{"compound": "Mg₃ScZn₄", "space_group": "I4/mmm, no. 139", "method": "r²SCAN", "scandium electric field gradient (Vzz) [×10²¹ V/m²]": -0.58, "asymmetry parameter of the electric field gradient at Sc": 0.00, "size of the Sc NMR quadrupolar coupling CQ [MHz]": 3.07, "position of the highest-frequency peak in the scandium NQR spectrum [MHz]": 0.659, "zinc electric field gradient (Vzz) [×10²¹ V/m²]": -1.38, "asymmetry parameter of the electric field gradient at Zn": 0.12}
{"compound": "AgAsSe2", "space_group": "R-3", "method": "r2SCAN+rVV10", "silver electric field gradient (Vzz) [×10²¹ V/m²]": 4.67, "asymmetry parameter of the electric field gradient at Ag": 0.98, "arsenic electric field gradient (Vzz) [×10²¹ V/m²]": -14.2, "asymmetry parameter of the electric field gradient at As": 0.20, "size of the As NMR quadrupolar coupling CQ [MHz]": 106, "position of the highest-frequency peak in the arsenic NQR spectrum [MHz]": 53.6}
{"compound": "GaPd₃", "space_group": "P4/mbm, no. 127", "method": "r²SCAN", "gallium electric field gradient (Vzz) [×10²¹ V/m²]": 6.81, "asymmetry parameter of the electric field gradient at Ga": 0.37, "size of the Ga NMR quadrupolar coupling CQ [MHz]": 28.2, "position of the highest-frequency peak in the gallium NQR spectrum [MHz]": 14.4}
{"compound": "CuF₇Rb₃", "space_group": "P4/mbm, no. 127", "method": "r²SCAN", "copper electric field gradient (Vzz) [×10²¹ V/m²]": 11.2, "asymmetry parameter of the electric field gradient at Cu": 0.04, "size of the Cu NMR quadrupolar coupling CQ [MHz]": 59.6, "position of the highest-frequency peak in the copper NQR spectrum [MHz]": 29.8}
{"compound": "F₆PuV", "space_group": "C2/m, no. 12", "method": "r2SCAN+U", "vanadium electric field gradient (Vzz) [×10²¹ V/m²]": 8.19, "asymmetry parameter of the electric field gradient at V": 0.18, "size of the V NMR quadrupolar coupling CQ [MHz]": 10.3, "position of the highest-frequency peak in the vanadium NQR spectrum [MHz]": 2.20}
{"compound": "LaRhSe", "space_group": "P3m1", "method": "r²SCAN", "lanthanum electric field gradient (Vzz) [×10²¹ V/m²]": 0.90, "asymmetry parameter of the electric field gradient at La": 0.00, "size of the La NMR quadrupolar coupling CQ [MHz]": 4.49, "position of the highest-frequency peak in the lanthanum NQR spectrum [MHz]": 0.961, "rhodium electric field gradient (Vzz) [×10²¹ V/m²]": 16.8, "asymmetry parameter of the electric field gradient at Rh": 0.00}
{"compound": "Co₂PtSb₆", "space_group": "P3̄1m, no. 162", "method": "r²SCAN", "cobalt electric field gradient (Vzz) [×10²¹ V/m²]": 1.85, "asymmetry parameter of the electric field gradient at Co": 0.00, "size of the Co NMR quadrupolar coupling CQ [MHz]": 18.8, "position of the highest-frequency peak in the cobalt NQR spectrum [MHz]": 4.03, "antimony electric field gradient (Vzz) [×10²¹ V/m²]": 22.8, "asymmetry parameter of the electric field gradient at Sb": 0.50}
{"compound": "CuKSSe₂Ti", "space_group": "P2₁/m, no. 11", "method": "r²SCAN", "sulfur electric field gradient (Vzz) [×10²¹ V/m²]": -2.25, "asymmetry parameter of the electric field gradient at S": 0.24, "size of the S NMR quadrupolar coupling CQ [MHz]": 3.77, "position of the highest-frequency peak in the sulfur NQR spectrum [MHz]": 1.90}